Computed values

Ge2Ir3La (space group P6/mmm, #191), uniaxial strain ∥ [1-100]: +3% | DFT-PBE | density of states within about 0.2 eV of the Fermi level 0.313 states/eV per atom | energy relative to the unstrained cell 11.78 meV/atom | uniaxial stress, positive in tension 6.701 GPa
δ-AuSn (space group P63/mmc, #194), +1.5% shear, axes [0001] and [11-20] | DFT-PBE | density of states within about 0.2 eV of the Fermi level 0.333 states/eV per atom | mean Fermi velocity 11.49 10⁵ m/s | energy relative to the unstrained cell 0.348 meV/atom | shear stress 0.335 GPa